First-principles data

RPBE//rev-vdW-DF2 gives Ru(Me-amd)2(CO)2 adsorbed on Al-terminated RuAl(100) precovered with 22.3 Ru per nm² (1.61 nm² cell, Me-amd: N,N'-dimethylacetamidinate) (remark: the same calculation in rev-vdW-DF2 missed its lab check on clean surfaces; an adsorbed state may be short-lived; the search may have missed a lower arrangement of the layer) an energy of adsorption (negative = exothermic) of -2.87 eV.
RPBE on r2SCAN geometries predicts that Ti migration by the vacancy mechanism in RhAl (Pm-3m) (on Rh's site, paired with a vacancy of Rh) (remark: the same calculation in r2SCAN missed its lab check; an upper bound) has an activation energy of diffusion at a fixed vacancy concentration of 3.13 eV.